Calculated properties

Task: estimate the RPA+rSE@PBEsol//r2SCAN+rVV10 result for NH3 on clean AlN(10-10) (intact molecule, surface coverage 1.08 nm^-2) (remark: not checked against measurements).
Answer: adsorption energy (negative if bound) -1.83 eV

Q: What does LAK ΔSCF on r2SCAN geometries give for an O atom (of a hydroxyl; neighbours Ga at 2.09 Å (which has 5 O), In at 2.11 Å (5 O), Zn at 2.23 Å (5 O); H at 0.991 Å; 0.99 Å from the defect) at interstitial H (charge +1; as a hydroxyl; nearest metals In at 2.5 Å, Ga at 2.6 Å, Ga at 2.7 Å, Zn at 2.7 Å and In at 3.0 Å) in amorphous InGaZnO4 (remark: a learned potential made the glass; without the cell's charged background, about 0.2 eV higher per unit of positive charge)?
A: The core-level O 1s binding-energy shift (relative to its element's mean in the defect-free film) is 1.69 eV.

Q: What does PBEsol on r2SCAN+rVV10 geometries give for Y in place of Hf paired with a vacancy of O at the 180° domain wall on (100) in polar orthorhombic (Pca21) Hf0.5Zr0.5O2 (with the tetragonal pattern kept and the polar layers in register, cations ordered in planes that alternate along c, charge +1, defect at (0, 0, 0) and (0.25, -0.25, -0.25) of the non-polar parent's cell, 3-fold O site, one defect per 51 Å² of wall) (remark: not checked against measurements; uncorrected for its images' field, which can attract the wall)?
A: The size of its energy difference between the two domains is 0.205 eV.

Task: estimate the r²SCAN result for the N-vacancy pair (N_{O}–V_{O}) in ordered Hf0.5Zr0.5O2 [Pc, no. 7] (polar orthorhombic phase, Hf and Zr in alternate (001) planes, charge -1, on the O site with 2 Hf at 2.12 to 2.24 Å and 2 Zr at 2.15 to 2.26 Å and the O site with 2 Hf at 2.13 to 2.25 Å and 2 Zr at 2.13 to 2.26 Å, atom: O with 2 Zr at 2.10 to 2.15 Å and 1 Hf at 2.12 Å, 4.3 Å from the defect).
Answer: Bader charge of O (ground state) -1.33 e and change in the Bader charge of O (from the perfect crystal) -0.01 e

Q: What does harmonic transition-state theory on rev-vdW-DF2 give for AlCl3I* → AlCl3* + I* on the Al-terminated θ-CuAl2(001) surface (remark: this method missed its lab check on barriers)?
A: The log10 of the forward rate constant in s⁻¹ (200 °C) is 12.1, the log10 of the forward rate constant in s⁻¹ (300 °C) is 12.1, the log10 of the forward rate constant in s⁻¹ (400 °C) is 12.1 and the log10 of the backward rate constant in s⁻¹ (300 °C, per site at unit coverages) is 10.3.

Task: estimate the scalar-relativistic r2SCAN result for an isolated pair of neutral Ti and Rb atoms (lowest electronic state found, the interaction energy over the bare nuclei's repulsion) (remark: not checked against measurements).
Answer: screening function (0.25 Å apart) 0.185, screening function (0.3 Å apart) 0.146, screening function (0.35 Å apart) 0.118, screening function (0.4 Å apart) 0.0928, screening function (0.45 Å apart) 0.0737 and screening function (0.5 Å apart) 0.0597

Q: What does r²SCAN give for a regular Si-Si bond site in the near-interface region of Si(001) with a nitrided SiO2 dielectric (1.2 Å into the Si from interface 1, total charge 0, reaction: Si-Si + H2O → Si-OH + H-Si) (remark: one path at one site in one model; not checked against measurements)?
A: The energy of the initial state relative to the neutral site alone and H2O in the gas is -0.38 eV, the energy of the transition state relative to the neutral site alone and H2O in the gas is 1.64 eV and the energy of the final state relative to the neutral site alone and H2O in the gas is 0.18 eV.

Task: estimate the LDA result for O-deficient, Sc-doped monoclinic Hf0.5Zr0.5O2 (P21/c), 12.5% of cation sites holding Sc and 3.12% of O sites empty for charge neutrality (film constrained in plane to the (001) net of the polar phase, biaxially strained by +2%, own lowest-energy orientation, alloy modeled by one Hf14Zr14Sc4O62 SQS) (remark: not checked against measurements).
Answer: shortest edge of the pseudocubic cell 5.099 Å, middle edge of the pseudocubic cell 5.106 Å and longest edge of the pseudocubic cell 5.245 Å

Task: estimate the HSE06 + Boltzmann transport with a constant mean free path result for Li2AgGe [R-3m] (r2SCAN structure) (remark: the same calculation in r2SCAN missed its lab check; so anisotropic that a polycrystal's value can lie far from the mean).
Answer: ordinary weak-field Hall coefficient at 295 K (negative if electron-like) (field along a) 4.09 ×10⁻¹⁰ m³/C, ordinary weak-field Hall coefficient at 295 K (negative if electron-like) (field along c) 3.96 ×10⁻¹⁰ m³/C and ordinary weak-field Hall coefficient at 295 K (negative if electron-like) (averaged over directions) 4.05 ×10⁻¹⁰ m³/C

Q: What does RPA+rSE@PBEsol//r2SCAN+rVV10 give for SiMe3Cl adsorbed on α-quartz SiO2(0001) with 9.7 geminal silanols per nm² (intact molecule, surface coverage 0.70 nm^-2) (remark: not checked against measurements)?
A: The adsorption energy (negative if bound) is -0.34 eV.

Q: What does r²SCAN give for an O atom (bonded to 1 In, 1 Ga and 2 Zn; 3.26 Å from the defect) at interstitial H (charge -1; as a hydroxyl; nearest metals Ga at 2.5 Å, Ga at 2.6 Å, Ga at 2.9 Å, Ga at 3.0 Å and Zn at 3.2 Å) in a-In–Ga–Zn–O with cation ratio In:Ga:Zn = 1:2:1 (remark: such values missed their lab check; a learned potential made the glass; metals trap two of the electrons, and in HSE06 such forms are almost never as stable as charge +1)?
A: The quadrupole coupling C_Q of ¹⁷O is -1.57 MHz and the field-gradient asymmetry η is 0.71.

Q: What does r2SCAN-D4//ωB97X-D3(BJ) give for the PH2PH + H⁻ channel of DEA to gaseous P2H4 (parent molecule: diphosphane) (remark: not checked against measurements)?
A: The thermochemical threshold energy at 0 K is 2.48 eV.